First-principles data

* Ca₂AlGa₇ (No. 21): optB88-vdW mean density of states in a window of roughly ±0.4 eV centred on EF 0.255 states/eV per atom
* Y₃Ru₂Al₉ (No. 71), V_Y⁰ (17-fold site), 42-atom simulation cell: DFT (PBEsol) mean density of states in a window of roughly ±0.4 eV centred on EF 0.470 states/eV per atom
* Ba₂MgAg₇ (No. 115): r2SCAN+SOC mean density of states in a window of roughly ±0.4 eV centred on EF 0.375 states/eV per atom
* NbW₅Mo₂ (No. 139): DFT-LDA mean density of states in a window of roughly ±0.4 eV centred on EF 0.467 states/eV per atom
* SrRu₂SiP (No. 107), Cu_Ru, on 1 of 10 sublattice sites: vdW-DF2 mean density of states in a window of roughly ±0.4 eV centred on EF 0.375 states/eV per atom
* HfTi₄C₂N₃ (No. 12), N_C⁰, 30-atom simulation cell: HISS mean density of states in a window of roughly ±0.4 eV centred on EF 0.260 states/eV per atom
* 1T-HfTe₂: MS0 (remark: doubtful) mean density of states in a window of roughly ±0.4 eV centred on EF 0.225 states/eV per atom
* Pd₅InGe (No. 123): r2SCAN+SOC mean density of states in a window of roughly ±0.4 eV centred on EF 0.357 states/eV per atom
* Ag6Cu (I4/mmm): SOGGA11 mean density of states in a window of roughly ±0.4 eV centred on EF 0.290 states/eV per atom
* Pd3Au3Ga2 (P-62m): r2SCAN meta-GGA mean density of states in a window of roughly ±0.4 eV centred on EF 0.367 states/eV per atom
* Rh5GaS8 (F222): r2SCAN meta-GGA mean density of states in a window of roughly ±0.4 eV centred on EF 0.502 states/eV per atom
* Zr₂WMoC₄ (No. 10): rev-vdW-DF2 mean density of states in a window of roughly ±0.4 eV centred on EF 0.317 states/eV per atom